Simulation summary

r²SCAN run on Nb2 O7 Sr3 (I4/mmm) finished: occupation n_4d per Nb atom = 3.0, E_F-referenced center of mass of the occupied Nb 4d partial DOS = -5.51 eV, occupation n_2p per O atom = 5.1, E_F-referenced center of mass of the occupied O 2p partial DOS = -5.84 eV
r2SCAN+rVV10 run on K2 Pd2 Tl1 (R-3m) finished: occupation n_6p per Tl atom = 2.1, E_F-referenced center of mass of the occupied Tl 6p partial DOS = -2.42 eV
r²SCAN run on Rb3MgCd2F9 (P-3m1) finished: occupation n_4p per Rb atom = 6.0, occupied Rb 4p band centre relative to the VBM = -7.44 eV, occupation n_4d per Cd atom = 9.9, occupied Cd 4d band centre relative to the VBM = -4.84 eV, occupation n_2p per F atom = 5.8, occupied F 2p band centre relative to the VBM = -1.56 eV
r2SCAN+rVV10 run on FrTl5Cl6 (C2/m) finished: occupation n_6s per Tl atom = 1.9, occupied Tl 6s band centre relative to the VBM = -3.44 eV, occupation n_6p per Tl atom = 0.8, occupation n_3p per Cl atom = 5.5, occupied Cl 3p band centre relative to the VBM = -1.96 eV
r²SCAN run on Bi1 P1 Pd6 Sr2 (Pmmn) finished: occupation n_3p per P atom = 3.7, E_F-referenced center of mass of the occupied P 3p partial DOS = -4.52 eV
r²SCAN run on Co1 Ni1 Si2 Zr1 (I-4m2) finished: occupation n_4d per Zr atom = 3.1, E_F-referenced center of mass of the occupied Zr 4d partial DOS = -2.66 eV, occupation n_3d per Co atom = 8.0, E_F-referenced center of mass of the occupied Co 3d partial DOS = -2.26 eV, occupation n_3d per Ni atom = 8.9, E_F-referenced center of mass of the occupied Ni 3d partial DOS = -2.71 eV
r²SCAN run on Bi2RuO5 (P21/c) finished: occupation n_2p per O atom = 4.9, occupied O 2p band centre relative to the VBM = -4.31 eV
r²SCAN run on Cs1 La1 O4 Si1 (P2₁/m) finished: occupation n_3p per Si atom = 0.9, occupied Si 3p band centre relative to the VBM = -3.16 eV, occupation n_2p per O atom = 5.0, occupied O 2p band centre relative to the VBM = -1.60 eV